Simulation summary

Calculations on oxygen vacancy in 4:2:3 amorphous In-Ga-Zn oxide (In:Ga:Zn cation ratio) (O site with 2 In + 2 Zn neighbours, averaged over 3 sites) with hybrid DFT (HSE06) (remark: a learned potential made the glass; probably too shallow; leaves out levels buried in the valence band; some of its traps are shallow in r2SCAN, and may ionise in a larger cell) yield a filled Kohn-Sham defect level relative to the conduction band minimum (charge 0) of -1.03 eV.

Calculations on an O atom (bonded to 2 In and 2 Zn; 3.04 Å from the defect) at an O vacancy holding two H (charge 0; as two H on metals; the missing O was bonded to 1 In and 2 Ga; nearest metals Ga at 1.6 Å, In at 2.2 Å, Ga at 2.5 Å, Zn at 2.9 Å and Ga at 3.6 Å) in low-density amorphous InGaZnO₄ (5.53 g/cm³) with LAK on r2SCAN geometries (remark: such values missed their lab check; a learned potential made the glass) yield a quadrupole coupling C_Q of ¹⁷O of -4.29 MHz.

With RPBE//r2SCAN+rVV10, we obtain for the etch step *MoOCl2 + *Cl → MoOCl3(g) (the Mo is an adatom, and takes Cl from the terrace) on Mo(110) whose terrace holds 5.4 Cl atoms per nm² (cell area 1.12 nm²) (remark: not checked against measurements; a structure isn't fully relaxed) a reaction energy (to the adsorbed products, before desorption) of 0.49 eV.

With ωB97M-V/SMD//B3LYP-D4, we obtain for the first intermediate in the aqueous cleavage of the Si-Si bond of SiH(OSiH3)2-SiH3 (a cluster model of silicon's native oxide) by HF2⁻ (3 further explicit waters, etchant at 1 mol/L, associative path; at this point: adduct) a Si-Si Wiberg bond order (bond to the leaving group) of 0.90, an intrinsic atomic orbital charge on the central Si of 1.25 e, an intrinsic atomic orbital charge on the leaving Si of 0.28 e and a Si-F Wiberg bond order (new bond) of 0.36.